{"formula": "MgO", "sg": "Fm-3m", "case": "N_O-Ga_Mg, charge state 0", "xc": "DFT-r2SCAN", "remark": "such values missed their lab check, which had only other elements; the frozen core may make Mg's shifts 10 to 20% too large", "Mg 2p binding-energy shift from the defect-free crystal in the initial-state approximation (average of 4 atoms 2.3 Å from the defect center) [eV]": -0.34, "initial-state Mg 2p core-level binding energy shift relative to the pristine crystal for an atom 3.1 Å from the defect center [eV]": -0.17, "Mg 2p binding-energy shift from the defect-free crystal in the initial-state approximation (average of 4 atoms 3.2 Å from the defect center) [eV]": 0.07}